With r2SCAN+rVV10 with HSE06 band edges, we obtain for I41/amd CaCrO4(100) on R-3 CrGeTe3(0001) (remark: this method missed its lab check) a conduction offset (film less substrate) of -0.38 eV.
Calculations on a PbBr2(100)/Rb2PtCl6(110) heterostructure with r2SCAN+rVV10 with HSE06 band edges (remark: this method missed its lab check) yield a conduction offset (film less substrate) of 1.22 eV.
Calculations on Fm-3m PbSe(111) on P63/mmc MoSe2(0001) with r2SCAN+rVV10 with HSE06 band edges (remark: this method missed its lab check) yield a conduction offset (film less substrate) of -0.10 eV.
Calculations on a CaAgAs(10-10)/GeS(100) heterostructure with r2SCAN+rVV10 with HSE06 band edges yield a conduction offset (film less substrate) of -0.48 eV.
With r2SCAN+rVV10 with HSE06 band edges, we obtain for P21/c Bi2O3(11-1) on P42/nmc ZrO2(101) (remark: this method missed its lab check) a conduction offset (film less substrate) of -1.30 eV.
Calculations on I41/a BaMoO4(112) on Pnma BiF3(101) with r2SCAN+rVV10 with HSE06 band edges (remark: this method missed its lab check) yield a conduction offset (film less substrate) of 0.74 eV.
Calculations on a Sb2S3(100)/Bi2GeTe4(0001) heterostructure with r2SCAN+rVV10 with HSE06 band edges (remark: this method missed its lab check) yield a conduction offset (film less substrate) of 1.10 eV.
Calculations on a Li3P(10-11)/Bi2O2Se(112) heterostructure with r2SCAN+rVV10 with HSE06 band edges yield a conduction offset (film less substrate) of 1.38 eV.
With r2SCAN+rVV10 with HSE06 band edges, we obtain for Ia-3 Sc2O3(100) on I4/mmm CaO2(001) (remark: this method missed its lab check) a conduction offset (film less substrate) of 0.75 eV.
Calculations on a GeSb2Te4(0001)/Tl2BeF4(100) heterostructure with r2SCAN+rVV10 with HSE06 band edges (remark: this method missed its lab check) yield a conduction offset (film less substrate) of -2.46 eV.
With r2SCAN+rVV10 with HSE06 band edges, we obtain for F-43m BAs(110) on R-3m CuRhO2(10-14) (remark: this method missed its lab check) a conduction offset (film less substrate) of 0.20 eV.
With r2SCAN+rVV10 with HSE06 band edges, we obtain for a MgSb2O6(100)/PbSe(100) heterostructure (remark: this method missed its lab check) a conduction offset (film less substrate) of -0.27 eV.
With r2SCAN+rVV10 with HSE06 band edges, we obtain for a KBiS2(11-20)/Ag2SiO3(001) heterostructure (remark: this method missed its lab check) a conduction offset (film less substrate) of -0.68 eV.
Calculations on a Bi4Ge3O12(110)/cubic CdSe(110) heterostructure with r2SCAN+rVV10 with HSE06 band edges (remark: this method missed its lab check) yield a conduction offset (film less substrate) of 1.59 eV.
Calculations on P21/m V2O5(001) on R-3m GeSb2Te4(0001) with r2SCAN+rVV10 with HSE06 band edges (remark: this method missed its lab check) yield a conduction offset (film less substrate) of -0.01 eV.
With r2SCAN+rVV10 with HSE06 band edges, we obtain for R3m GeTe(11-20) on Fddd Sc2S3(001) (remark: this method missed its lab check) a conduction offset (film less substrate) of 0.15 eV.
Calculations on Pm-3m CsPbBr3(100) on Pnma YF3(010) with r2SCAN+rVV10 with HSE06 band edges (remark: this method missed its lab check) yield a conduction offset (film less substrate) of -4.10 eV.
Calculations on a PbS(100)/6H SiC(10-10) heterostructure with r2SCAN+rVV10 with HSE06 band edges (remark: this method missed its lab check) yield a conduction offset (film less substrate) of -1.34 eV.
Calculations on a Cs2TeBr6(111)/SnS(100) heterostructure with r2SCAN+rVV10 with HSE06 band edges (remark: this method missed its lab check) yield a conduction offset (film less substrate) of -0.43 eV.
Calculations on a ScAlN2(010) [wurtzite (10-10)]/PbTe(100) heterostructure with r2SCAN+rVV10 with HSE06 band edges (remark: this method missed its lab check) yield a conduction offset (film less substrate) of 2.83 eV.
With r2SCAN+rVV10 with HSE06 band edges, we obtain for C2/m As2Te3(100) on P21/m Bi2In4S9(101) (remark: this method missed its lab check) a conduction offset (film less substrate) of -0.61 eV.
Calculations on Pnma Ca2SiO4(010) on Cmc21 Bi2SiO5(100) with r2SCAN+rVV10 with HSE06 band edges (remark: this method missed its lab check) yield a conduction offset (film less substrate) of 2.07 eV.
Calculations on a TlI(010)/Cs2PtCl6(110) heterostructure with r2SCAN+rVV10 with HSE06 band edges (remark: this method missed its lab check) yield a conduction offset (film less substrate) of 1.35 eV.
With r2SCAN+rVV10 with HSE06 band edges, we obtain for a triclinic HfZrO4(001) [baddeleyite (001)]/Bi2GeTe4(0001) heterostructure (remark: this method missed its lab check) a conduction offset (film less substrate) of 2.28 eV.
With r2SCAN+rVV10 with HSE06 band edges, we obtain for a SrBi2Ta2O9(100)/BiOCl(001) heterostructure (remark: this method missed its lab check) a conduction offset (film less substrate) of 0.78 eV.
Calculations on a Tm2O2S(0001)/Bi2O2Se(101) heterostructure with r2SCAN+rVV10 with HSE06 band edges (remark: 4f levels left out) yield a conduction offset (film less substrate) of 2.95 eV.
With r2SCAN+rVV10 with HSE06 band edges, we obtain for a Rb2S(110)/BiOF(001) heterostructure (remark: this method missed its lab check) a conduction offset (film less substrate) of 0.57 eV.
With r2SCAN+rVV10 with HSE06 band edges, we obtain for Pbcn CaNb2O6(010) on R3c BiAlO3(11-20) (remark: this method missed its lab check) a conduction offset (film less substrate) of 0.72 eV.
With r2SCAN+rVV10 with HSE06 band edges, we obtain for a GeSb2Te4(0001)/Ag2ZnSnS4(110) heterostructure (remark: this method missed its lab check) a conduction offset (film less substrate) of -0.14 eV.
With r2SCAN+rVV10 with HSE06 band edges, we obtain for a K2PdCl6(111)/Bi2Te2Se(0001) heterostructure (remark: this method missed its lab check) a conduction offset (film less substrate) of 0.12 eV.
With r2SCAN+rVV10 with HSE06 band edges, we obtain for a TlBiS2(01-12)/ThOSe(001) heterostructure (remark: this method missed its lab check) a conduction offset (film less substrate) of -0.35 eV.
Calculations on a PbS(100)/AlGaAs2(100) [zincblende (110)] heterostructure with r2SCAN+rVV10 with HSE06 band edges (remark: this method missed its lab check) yield a conduction offset (film less substrate) of -1.78 eV.